DFT results

We ran r²SCAN+rVV10 on tetragonal Cu2O (#96) and found that its enthalpy of formation is -0.34 eV atom⁻¹. In experiments on Cu2O (cuprite, Pn-3m), the formation enthalpy is -168.6 kJ/mol (298 K).

When rhombohedral ZnSnCl6 (#148) is calculated with HSE06, the enthalpy of formation is -1.00 eV atom⁻¹.

We ran HSE06 on anti-Ruddlesden-Popper Ba4Bi2O and found that its enthalpy of formation is -1.60 eV atom⁻¹.

When Mo2GeSn (R-3m) is calculated with r2SCAN, the cell volume per atom is 22.0 Å³ per atom.

We ran PBEsol on SrGe4O9 (C2) and found that its enthalpy of formation is -1.97 eV atom⁻¹.

When rhombohedral B4PAsSb2 (#160) (ε = +1% along [11-20], all other strain components zero) is calculated with DSH, the calculated E_g is 1.02 eV.

When Nb3Al (P4/mmm) is calculated with WC, the density of states N(E) averaged over approximately E_F ± 0.4 eV is 0.727 states/eV per atom.

We ran r2SCAN on hexagonal Hf2N2S (#194) and found that its frequency of the lowest Γ-point optical mode (negative values denote imaginary frequencies) is 51.00 1/cm, its average lattice thermal conductivity at room temperature is 19.09 W/m-K, its lattice thermal conductivity perpendicular to the c axis at room temperature is 22.97 W/m-K, its lattice thermal conductivity κ_L along c at room temperature is 11.33 W/m-K and its average lattice thermal conductivity of the isotopically pure crystal at room temperature is 19.35 W/m-K.